Computed values

formula & system & functional & remark & result \\
\hline
an isolated pair of neutral H and Ba atoms & lowest electronic state found, relative to the separate atoms & scalar-relativistic CCSD(T) & not checked against measurements & interatomic potential at 1.5 Å 0.909 eV; interatomic potential at 1.6 Å -0.062 eV; interatomic potential at 1.8 Å -1.264 eV \\
an isolated pair of neutral Li and Hf atoms & lowest electronic state found, relative to the separate atoms & scalar-relativistic PBE0 & not checked against measurements & interatomic potential at 0.125 Å 9116.6 eV; interatomic potential at 0.15 Å 6517.4 eV; interatomic potential at 0.2 Å 3608.3 eV; interatomic potential at 0.25 Å 2180.0 eV; interatomic potential at 0.3 Å 1415.5 eV; interatomic potential at 0.35 Å 966.2 eV \\